Calculated properties

bare Ir(111), band of the bend of OH bonded to two Ir (2 modes per cell) at the reacting site after the step H2O → OH* + H* (H2O dissociates at a bond to H), 1.0 nm² cell / r²SCAN+rVV10 (remark: not checked against measurements; the product may have lower forms) / absolute IR intensity A per cell (E-field perpendicular to the surface): 54 km/mol
gallium nitride, defect pair of a Fe dopant on a Ga site and a Sc dopant on a Ga site, charge 0, spin 5/2, about C1 symmetry, nucleus: Fe with 4 N at 1.94 to 1.97 Å, part of the defect and with the most spin / DFT-HSE06 (remark: transition-metal guests' couplings missed their lab check; the orbital term is left out, and may be large) / smallest-magnitude eigenvalue of the iron-57 hyperfine A-tensor: -15.1 MHz / intermediate-magnitude eigenvalue of the iron-57 hyperfine A-tensor: -15.3 MHz / largest-magnitude principal component of A(⁵⁷Fe): -15.5 MHz / core-electron contribution to the iron-57 contact hyperfine constant: -27.2 MHz
surface step Mo(N(CH3)2)3(NH3)* → Mo(N(CH3)2)3(NH2)* + H*, β-Mo2N(001), Mo/N termination / optB88-vdW//rev-vdW-DF2 (remark: this method puts whole depositions too far uphill) / ΔrE for separately adsorbed species: -0.95 eV
a-GaZnO (Ga:Zn = 5:1), O atom (bonded to 2 Ga and 2 Zn; 3.66 Å from the defect) at an O vacancy (charge +2; the missing O was bonded to 2 Ga and 1 Zn; nearest metals Zn at 2.2 Å, Ga at 2.4 Å, Ga at 2.9 Å, Zn at 3.3 Å and Ga at 3.3 Å) / HSE06 on r²SCAN geometries (remark: such values missed their lab check; a learned potential made the glass; includes a lasting rearrangement of the glass) / ¹⁷O quadrupole coupling constant (C_Q): -1.97 MHz
fluorinated monoclinic HfO2(001), with 7.6 bridging F per nm², surface Hf atom (bonded to 4 O and 2 F, and to N of the adsorbate; 1.0 Å below the adsorbate-free surface's top heavy atom) beside intact adsorbed HNMe2, coverage 0.95 per nm² / HSE06 ΔSCF on r²SCAN+rVV10 geometries (remark: its lab check passed, but had no case like this; one of several forms of this termination; the surface is metastable, as it has a lower form; its calibration, in a metal, may not carry over; less sure for a transition metal in a compound) / Hf 4f7/2 binding energy (referenced to the vacuum level of the adsorbate-free surface, calibrated to one measured line): 22.57 eV
a-InGaO (In:Ga = 1:2), H atom (neighbours Ga at 1.62 Å (which has 4 O), Ga at 1.93 Å (5 O); nearest O at 2.44 and 2.59 Å) at an O vacancy holding one H (charge 0; as H on metal; the missing O was bonded to 3 Ga; nearest metals Ga at 1.6 Å, Ga at 2.2 Å, Ga at 2.6 Å, Ga at 2.8 Å and Ga at 3.1 Å) / LAK on r²SCAN geometries (remark: not checked against measurements; a learned potential made the glass; this form is never the stable one in HSE06) / one-third of the trace of the ¹H hyperfine tensor: 24.1 MHz / ¹H hyperfine interaction along the principal axis of weakest coupling: 23.1 MHz / intermediate-magnitude principal value of the ¹H hyperfine tensor: 23.4 MHz / strongest principal hyperfine coupling to the hydrogen-1 nucleus: 25.9 MHz
amorphous mixed oxide of indium, gallium and zinc in the atomic proportions 2:3:1, O atom (neighbours Ga at 1.94 Å (which has 4 O), Ga at 2.00 Å (4 O), In at 2.16 Å (6 O), In at 2.52 Å (6 O); 1.98 Å from the defect) at an O vacancy (charge 0; the missing O was bonded to 1 In and 2 Ga; nearest metals In at 1.6 Å, Ga at 1.8 Å, Ga at 2.1 Å, In at 2.9 Å and In at 3.6 Å), spectral broadening 1 eV, measured ZnO peak used as the energy calibration standard / r²SCAN with half a core hole (remark: not checked against measurements; a learned potential made the glass) / σ_peak (O K-edge absorption, 1st of 4 peaks): 1.03 Mb / O K-edge XAS intensity at the top of peak 2 of 4 (as a cross section): 1.18 Mb / O K-edge XAS peak height (absolute cross section, 3rd of 4 peaks): 0.52 Mb / oxygen K-edge X-ray absorption cross section at peak 4 of 4: 0.48 Mb
gas-phase electron-impact dissociative ionization e + Ni(CO)(PF3) → Ni(CO)⁺ + PF3 + 2e / CCSD(T)//ωB97X-D3(BJ) (remark: not checked against measurements; some of this molecule's thresholds have a large triples correction) / minimum energy thermochemically required for the reaction at 0 K: 9.42 eV
a-InZnO (In:Zn = 1:2), O atom (bonded to 2 In and 2 Zn; 3.88 Å from the defect) at interstitial H (charge -1; as H on metal; nearest metals Zn at 1.6 Å, In at 2.2 Å, Zn at 2.4 Å, Zn at 3.1 Å and In at 3.3 Å) / LAK on r²SCAN geometries (remark: such values missed their lab check; a learned potential made the glass; usually not the lowest form at this charge) / ¹⁷O quadrupole coupling constant (C_Q): -1.19 MHz
hydroxylated α-cristobalite SiO2(101) (single silanols, 4.9 OH/nm²), surface O atom (bonded to Si, and to Al of the adsorbate; 0.3 Å below the adsorbate-free surface's top heavy atom) beside the adsorbed product of the step O-AlMe2* + N2O → O-AlMe(OMe)* + N2 (earlier: AlMe3 monomer binds at O-H and loses Me as CH4), 0.61 nm⁻² coverage / r²SCAN+rVV10 (remark: the product may have lower forms) / d_O-Si: 1.59 Å / O–Al bond length to the adsorbate: 1.73 Å
magnesium oxide, Ni dopant on a Mg site, charge 0, spin 1, about Oh symmetry, nucleus: Mg with 6 O at 2.10 Å, 4.21 Å from the atom with the most spin, mean of 6 alike / DD-PBE0 on HSE06 geometries / ²⁵Mg quadrupolar coupling constant CQ: 0.39 MHz / N↑ − N↓ in the atom's Voronoi cell: 0.003 electrons
C2H2 on Al-terminated NiAl(100) / rev-vdW-DF2 / ΔZPE_ads: 0.05 eV / net QTAIM charge on the adsorbate: -2.41 e / work function change upon adsorption at one adsorbate per 1.0 nm²: 0.02 eV / highest harmonic wavenumber of the adsorbate: 2970 cm-1
oxidation of the Ge–Si bond in the SiGe cluster model Ge(OH)3-SiH3 by HO2⁻ in water, 3 additional explicit water molecules, 1 M etchant, stepwise oxidation / PBE0-D3(BJ)/SMD//B3LYP-D4 (remark: this method missed its lab check; ωB97M-V's barriers for Ge and SiGe are far above those from measured etch rates) / activation free energy at 25 °C (largest rise from the reactants or any earlier minimum, on or off the pathway): 65.1 kJ mol⁻¹ / log₁₀(k_TST/s⁻¹) per bond (25 °C, [etchant] = 1 M): 1.4
a-InGaO (In:Ga = 1:1), O atom (bonded to 1 In and 2 Ga; 2.96 Å from the defect) at interstitial H (charge +1; as a hydroxyl; nearest metals In at 2.4 Å, Ga at 2.4 Å, Ga at 2.5 Å, In at 2.6 Å and In at 3.8 Å) / HSE06 on r²SCAN geometries (remark: such values missed their lab check; a learned potential made the glass) / ¹⁷O quadrupole coupling constant (C_Q): 6.01 MHz
Ge(100)-(2×1), with one H on each dimer atom, surface Ge atom (bonded to 3 Ge, and to Zr of the adsorbate; 0.2 Å above the adsorbate-free surface's top heavy atom) beside the adsorbed product of the step Ge-H* + Zr(NMe2)4 → Ge-Zr(NMe2)3* + HNMe2, coverage 0.78 per nm² / HSE06 ΔSCF on r²SCAN+rVV10 geometries (remark: its lab check passed, but had no case like this; a 3p hole stands in for the 3d one; the product may have lower forms) / Ge 3d5/2 binding energy (referenced to the vacuum level of the adsorbate-free surface, calibrated to one measured line): 33.37 eV / Ge 3d5/2 CLS relative to the substrate component: -0.34 eV
I_Se-doped wurtzite CdSe (P63mc, 1.39% of Se sites, 2.4×10²⁰ cm⁻³), regular array of uncharged dopant atoms, r2SCAN+rVV10-optimized cell of the undoped host, spin-orbit effects omitted / DFT-r2SCAN (remark: not checked against measurements) / electron–dopant scattering potential (rms matrix element × cell volume) for states 0.30 Å⁻¹ apart and 0.56 eV from the band edge: 77 eV Å³